Computed values

[r²SCAN-D4//ωB97X-D3(BJ)] reaction RuO2Br(g) + e⁻ → RuOBr⁺(g) + O(g) + 2e⁻ (remark: not checked against measurements; a ground state's spin is unsure): thermochemical threshold at 0 K = 14.58 eV
[harmonic transition-state theory on r²SCAN+rVV10//rev-vdW-DF2] the reaction SiH4* → SiH3* + H* on Mo(110) precovered with 10.7 F per nm², 1.12 nm² cell (remark: the same calculation in rev-vdW-DF2 missed its lab check on clean surfaces' barriers; the layer rearranges into a higher form than its reference, and a lower one may exist; an adsorbed state may be short-lived; the layer has a lower arrangement that the search missed): log10 of the reverse rate constant in s⁻¹ at 300 °C, per site at unit coverages = 4.4
[CCSD(T)//ωB97X-D3(BJ)] gas-phase dissociative ionization e⁻ + S(OMe)2 → S(OMe) + OCH3⁺ (rearranged) + 2 e⁻ (remark: not checked against measurements): thermochemical threshold at 0 K = 9.90 eV
[a collision-limit estimate on ωB97M-V//PBE0-D3(BJ)] gas-phase reaction ZnMe(Me-amd) → Zn(Me-amd) + Me, Me-amd: N,N'-dimethylacetamidinato (remark: not checked against measurements): log₁₀ of the upper-bound high-pressure-limit rate coefficient in s⁻¹ at 200 °C = -16.7, log₁₀ of the upper-bound high-pressure-limit rate coefficient in s⁻¹ at 300 °C = -10.7, log₁₀ of the upper-bound high-pressure-limit rate coefficient in s⁻¹ at 400 °C = -6.4
[HSE06 on r²SCAN+rVV10 geometries] B dopant on the Al sublattice at the (10-10)-plane 180° domain wall in wurtzite AlN, zigzag inversion domain boundary IDB*, +2% biaxial strain in the basal plane, charge state 0, one defect per 93 Å² of wall area (remark: not checked against measurements): defect binding energy at the domain wall, where positive values favour binding = 0.093 eV, magnitude of the defect energy difference between the two domains = 0.000 eV
[DFT (r2SCAN)] indium gallium oxide (amorphous, 3 In per 1 Ga), In atom (bonded to 5 O at 2.05 to 2.14 Å), defect-free quenched configuration #1 (remark: such values missed their lab check, which had only other elements; a learned potential made the glass): C_Q (e²qQ/h) of ¹¹⁵In = -60 MHz, electric field gradient asymmetry parameter = 0.72
[DD-r²SCAN] Ge, oxygen on a lattice site, M_tot = 0 μ_B at q = 0, M_tot = 1 μ_B at q = -1 (remark: it has rearranged away from the named sites; such barriers missed their lab check, and real ones can be far lower): Marcus activation energy for electron capture by the defect in charge state 0 = 0.39 eV, Marcus barrier for hole capture in charge state -1 = 0.07 eV
[a collision-limit estimate on ωB97M-V//PBE0-D3(BJ) with Lindemann falloff] gas-phase reaction NH3 → NH2 + H (remark: not checked against measurements): log10 of an upper bound on the rate constant in s⁻¹ at 300 °C, in 100 Pa of N2 = -29.6
[rev-vdW-DF2] PF2(ads) → PF(ads) + F(ads) on Al-terminated RuAl(100) (remark: further bonds break past the saddle): TS F···P distance (bond cleavage) = 1.75 Å, imaginary frequency of the transition state (magnitude, rigid slab) = 72 cm^-1, total net Bader charge of the adsorbed species in the TS geometry = -1.21 e, ZPE correction to E_a,fwd = -0.02 eV
[PBEsol ΔSCF on r²SCAN+rVV10 geometries] Ru(0001)-(2×2) with 0.25 ML of O in hcp sites, C atom (bonded to O and Ru, and to 3 Ru of the surface; one of 3 alike) of intact adsorbed tricarbonyl(2,3-dimethylbutadiene)ruthenium, adsorbed at an areal density of 0.99/nm² (remark: not checked against measurements; at best metastable, as a reacted form is lower): C 1s core-level shift (work function of the adsorbate-free surface added) with respect to C bound to O and Ru in gaseous Ru(dmbd)(CO)3 = -2.04 eV
[harmonic transition-state theory on rev-vdW-DF2] the reaction SiHI3* → SiHI2* + I* on Si-terminated hexagonal MoSi2(10-11) (remark: this method missed its lab check on barriers; the saddle is mainly another motion than the bond's breaking; further bonds break past the saddle): log10(k_f/s⁻¹) at 200 °C = 12.2, log10(k_f/s⁻¹) at 300 °C = 12.3, log10(k_f/s⁻¹) at 400 °C = 12.4, reactive sticking coefficient at 300 °C (log10) = -0.1
[r²SCAN-D4/SMD//B3LYP-D4] the aqueous cleavage of the Si-F bond of Si(OSiH3)2(OH)-F (a cluster model of fluorinated SiO2) by acid hydrolysis with H3O⁺, 3 further explicit waters, etchant at 1 mol/L, associative path (remark: this method missed its lab check; probably too high, as the hydronium must stay beside the bond): G(reactant complex) − G(separated reactants) at 25 °C = 31.4 kJ mol⁻¹, G(TS1) − G(separated reactants) for Si–O formation at 25 °C = 65.6 kJ mol⁻¹, ΔG(INT) vs. separated reactants (adduct, 25 °C) = 60.5 kJ mol⁻¹, ΔG(TS2, Si–F cleavage + H transfer) vs. separated reactants at 25 °C = 86.6 kJ mol⁻¹, ΔG_PC relative to isolated reactants (T = 25 °C) = 57.6 kJ mol⁻¹
[ωB97M-V/C-PCM//B3LYP-D4] P-O cleavage in PO(OH)2-OPO(OH)2 (cluster model of PSG, water as reactant and solvent), 3 further explicit waters, in pure water, an alternative to the lowest path found, dissociative path (remark: this method missed its lab check; rough, as a constrained structure stands in for a saddle): activation free energy at 25 °C (largest rise from the reactants or any earlier minimum) = 131.7 kJ mol⁻¹
[HISS] H interstitial in amorphous Ga-Zn-O (Ga:Zn = 1:5), averaged across sites (remark: a learned potential made the glass; leaves out levels buried in the valence band, so may be too shallow): filled Kohn-Sham defect level of H relative to the conduction band minimum (CBM) in the -1 charge state = -2.86 eV
[r²SCAN-D4//ωB97X-D3(BJ)] pre-reactive complex in the gas-phase reaction of TiCl4 with CH3CH(CH3)OH forming Ti(CH3CH(CH3)O)Cl3 and HCl, singlet state (remark: not checked against measurements): 298 K enthalpy referenced to the isolated reactants = -52.4 kJ mol⁻¹
[r²SCAN-D4//PBE0-D3(BJ)] the gas-phase reaction GaF2(OH) → GaF(OH) + F (remark: not checked against measurements): bond strength as the dissociation enthalpy at T = 298 K = 499.5 kJ mol⁻¹